We ran LDA on AgSbI4 (P3m1) (remark: doubtful) and found that its average DOS within approximately ±0.2 eV of the Fermi level is 0.183 states/eV per atom.

We ran GFN1-xTB (tight binding) on NbS2 (P-3m1, No. 164) and found that its average DOS within approximately ±0.2 eV of the Fermi level is 1.104 states/eV per atom, its Fermi velocity averaged over the Fermi surface is 2.091 10⁵ m/s, its GH is 31.58 GPa, its Young's modulus E in the Hill approximation is 83.61 GPa, its elastic stiffness coefficient c11 is 118.6 GPa and its elastic stiffness coefficient c12 is 39.58 GPa.

We ran PBE on Ti2LaKO6 (I-42m, No. 121) and found that its unit-cell parameter a is 5.532 Å, its cell parameter along the c axis is 7.937 Å, its calculated density is 5.055 g/cc, its average distance from each atom to its closest neighbor is 2.104 Å, its shortest O nearest-neighbour distance is 1.979 Å and its longest O–neighbour distance in the first coordination sphere is 1.984 Å.

When HfSrSb6 (Cm, No. 8) is calculated with PET-MAD-S 1.6 (machine-learned potential) (remark: without LO-TO splitting), the ω_max(Γ) is 193 cm-1.